{"formula": "4H-SiC", "sg": "P63mc", "case": "Mg on Si's site next to P on Si's site, in its lowest form at each charge", "xc": "DFT-HSE06", "remark": "not checked against measurements", "relaxation volume in charge state +1 with the Fermi level at the valence band maximum [Å3]": 4.7, "relaxation volume in charge state +1 with the Fermi level at the conduction band minimum [Å3]": 5.1, "∂E^f/∂ε_biax, (001) plane, tensile ε > 0, q = +1, E_F = VBM [meV/%]": -181, "dE_f/dε for uniaxial stress ∥ [100] (ε > 0 in tension, q = +1, E_F = E_VBM, min. over orientations) [meV/%]": -102, "max ∂E_form/∂ε for [100] uniaxial stress, tension positive, maximum taken over orientations, charge state q = +1, ε_F = VBM [meV/%]": -41}
{"formula": "monoclinic ZrO2", "case": "germanium-for-zirconium substitution complexed with a nitrogen-for-oxygen substitution, in its lowest form at each charge", "xc": "DFT-HSE06", "remark": "not checked against measurements", "relaxation volume in charge state +1 with the Fermi level at the valence band maximum [Å3]": -0.4, "relaxation volume in charge state +1 with the Fermi level at the conduction band minimum [Å3]": -1.0, "∂E^f/∂ε_biax, (001) plane, tensile ε > 0, q = +1, E_F = VBM [meV/%]": 86, "slope of defect formation energy vs. tensile strain, uniaxial stress along [100], charge +1, Fermi level at the valence band edge [meV/%]": 27}
{"formula": "cubic CdTe", "case": "chlorine-for-tellurium substitution, in its lowest form at each charge", "xc": "DFT-HSE06", "remark": "energies and stresses disagree on it; not checked against measurements", "relaxation volume in charge state +1 with the Fermi level at the valence band maximum [Å3]": 0.3, "relaxation volume in charge state +1 with the Fermi level at the conduction band minimum [Å3]": 14.1}
{"formula": "monoclinic HfO2", "case": "indium-for-hafnium substitution complexed with a titanium-for-hafnium substitution, in its lowest form at each charge", "xc": "DD-r2SCAN", "remark": "the pair may not be bound; not checked against measurements", "relaxation volume in charge state -3 with the Fermi level at the valence band maximum [Å3]": 10.8, "relaxation volume in charge state -3 with the Fermi level at the conduction band minimum [Å3]": 7.1}
{"formula": "tetragonal GeO2", "case": "gallium-for-germanium substitution complexed with a gallium-for-germanium substitution, in its lowest form at each charge", "xc": "HSEsol", "remark": "not checked against measurements", "relaxation volume in charge state -1 with the Fermi level at the valence band maximum [Å3]": 6.3, "relaxation volume in charge state -1 with the Fermi level at the conduction band minimum [Å3]": -2.0}
{"formula": "Ni2Si", "sg": "Pnma, orthorhombic", "case": "migration of the chlorine interstitial, at the highest saddle for diffusion along [010], Cl next to 6 Ni and 3 Si, host Si displaced off the lattice sites", "xc": "DFT-r2SCAN", "remark": "rough, from a coarse k-mesh", "trace of the relaxation volume tensor [Å3]": 23.4}
{"formula": "wurtzite AlN", "sg": "P6_3mc, hexagonal", "case": "boron-for-aluminum substitution complexed with a beryllium-for-aluminum substitution, in its lowest form at each charge", "xc": "DFT-r2SCAN", "remark": "not checked against measurements", "relaxation volume in charge state 0 [Å3]": -11.3, "dE_f/dε for biaxial strain in the (001) plane, tension positive, q = 0 [meV/%]": 203, "lowest slope of formation energy vs. tensile strain among defect orientations, uniaxial stress along [100], charge 0 [meV/%]": 38, "highest slope of formation energy vs. tensile strain among defect orientations, uniaxial stress along [100], charge 0 [meV/%]": 104}
{"formula": "α-GaN", "case": "arsenic-for-nitrogen substitution complexed with a lithium-for-gallium substitution, in its lowest form at each charge", "xc": "DFT-HSE06", "remark": "not checked against measurements", "relaxation volume in charge state 0 [Å3]": 9.6, "dE_f/dε for biaxial strain in the (001) plane, tension positive, q = 0 [meV/%]": -56, "lowest slope of formation energy vs. tensile strain among defect orientations, uniaxial stress along [100], charge 0 [meV/%]": -98, "highest slope of formation energy vs. tensile strain among defect orientations, uniaxial stress along [100], charge 0 [meV/%]": 127}
{"formula": "B1 TaC", "case": "helium interstitial, in the lowest form on its migration path", "xc": "DFT-PBEsol", "remark": "not checked against measurements", "trace of the relaxation volume tensor [Å3]": 5.4}
{"formula": "θ-Al2O3", "sg": "C2/m", "case": "N on O's site next to interstitial H, in its lowest form at each charge", "xc": "DD-r2SCAN", "remark": "not checked against measurements", "relaxation volume in charge state 0 [Å3]": 3.7, "dE_f/dε for biaxial strain in the (001) plane, tension positive, q = 0 [meV/%]": -86, "strain derivative of the defect formation energy under uniaxial tension along [100], charge state 0 [meV/%]": -41}
{"formula": "HfZrO4", "sg": "Pc", "case": "Al on Zr's site next to Ta on Hf's site, an ordered alloy, in its lowest form at each charge", "xc": "DFT-r2SCAN", "remark": "not checked against measurements", "relaxation volume in charge state -1 with the Fermi level at the valence band maximum [Å3]": -5.3, "relaxation volume in charge state -1 with the Fermi level at the conduction band minimum [Å3]": -7.4}
{"formula": "beta-Ga2O3", "sg": "C2/m", "case": "Fe on Ga's site next to Sn on Ga's site, in its lowest form at each charge", "xc": "DFT-HSE06", "remark": "not checked against measurements", "relaxation volume in charge state 0 [Å3]": 10.7}